Calculated properties

r2SCAN+rVV10 with HSE06 band edges predicts that a Cu2GeSe3(010) (Cc)/SrTiO3(110) (Pm-3m) junction has a valence band offset Ev(Cu2GeSe3) − Ev(SrTiO3) of 2.87 eV and a conduction band offset Ec(Cu2GeSe3) − Ec(SrTiO3) of 0.0188 eV.
r2SCAN+rVV10 with HSE06 band edges gives a BaMoO4(001) (I4_1/a)/GaAs(100) (F-43m) junction a valence band offset Ev(BaMoO4) − Ev(GaAs) of -4.63 eV and a conduction band offset Ec(BaMoO4) − Ec(GaAs) of -0.411 eV.
r2SCAN+rVV10 with HSE06 band edges gives a Cs2TeBr6(100) (Fm-3m)/Ba3GeO(010) (Pnma) junction a valence band offset Ev(Cs2TeBr6) − Ev(Ba3GeO) of -0.870 eV and a conduction band offset Ec(Cs2TeBr6) − Ec(Ba3GeO) of 0.987 eV.
r2SCAN+rVV10 with HSE06 band edges predicts that a NiO(100) (Fm-3m)/AlAs(110) (F-43m) junction, lattice match 2 has a valence band offset Ev(NiO) − Ev(AlAs) of -1.48 eV and a conduction band offset Ec(NiO) − Ec(AlAs) of 1.17 eV.
r2SCAN+rVV10 with HSE06 band edges predicts that a SrCl2(110) (Fm-3m)/RbErS2(10-14) (R-3m) junction (remark: 4f levels left out) has a valence band offset Ev(SrCl2) − Ev(RbErS2) of -2.22 eV and a conduction band offset Ec(SrCl2) − Ec(RbErS2) of 1.27 eV.
r2SCAN+rVV10 with HSE06 band edges gives a PbClF(001) (P4/nmm)/Li3P(10-11) (P6_3/mmc) junction a valence band offset Ev(PbClF) − Ev(Li3P) of -2.83 eV and a conduction band offset Ec(PbClF) − Ec(Li3P) of 0.170 eV.
r2SCAN+rVV10 with HSE06 band edges gives Fm-3m Rb2O(111) on R-3c TeO3(0001) a valence band offset Ev(Rb2O) − Ev(TeO3) of 1.66 eV and a conduction band offset Ec(Rb2O) − Ec(TeO3) of 1.26 eV.
r2SCAN+rVV10 with HSE06 band edges gives a Si(110) (Fd-3m)/Cu3NbS4(110) (P-43m) junction, lattice match 2 a valence band offset Ev(Si) − Ev(Cu3NbS4) of 1.16 eV and a conduction band offset Ec(Si) − Ec(Cu3NbS4) of -0.302 eV.